DFT results

## BaCo2Ga5 (Immm), (1 0 0)-oriented surface, 6.1 Å film
HSE06 results
E_vac − EF: 3.5 eV

## Zr4CN3 (P-3m1), (11-20)-oriented surface, 6.4 Å film
HSE06 results
E_vac − EF: 3.5 eV

## Ba2AuCu (Amm2), (0 1 0)-oriented surface, 11.3 Å film
LDA results
E_vac − EF: 3.0 eV

## HfGe2BiO8 (I-4m2), (100) surface, 6.8 Å film
mBEEF results
remark: doubtful
E_vac − EF: 7.2 eV

## La2Cr2CSi2 (I4/mmm), (1 0 0)-oriented surface, 6.0 Å film
PBEsol results
E_vac − EF: 3.0 eV

## Mg2Au3Bi (P4/mmm), (1 0 1)-oriented surface, 12.7 Å film
r²SCAN+SOC results
E_vac − EF: 3.8 eV

## MnPt2Al, (110)-oriented film, about 12 Å thick
HSE06 results
remark: not the ground state
E_vac − EF: 4.7 eV

## Pd8SbSe2 (C2/m), (1 0 0)-oriented surface, 7.0 Å film
HISS results
remark: doubtful: the k-mesh, or the interpolation on it, may be too coarse
E_vac − EF: 4.9 eV

## Ti4TaRu5 (P4/mmm), (1 1 0)-oriented surface, 8.7 Å film
PBEsol results
E_vac − EF: 4.6 eV

## ZrNiSi (I4/mmm), (0 0 1)-oriented surface, 6.5 Å film
rMS-RPBEl results
E_vac − EF: 2.8 eV

## Ti3TaSn2 (P-3m1), (10-10)-oriented surface, 16.1 Å film
PBEsol results
E_vac − EF: 4.2 eV

## YCo2AlC (Cmcm), (1 0 0)-oriented surface, 5.7 Å film
HSE12s results
E_vac − EF: 4.2 eV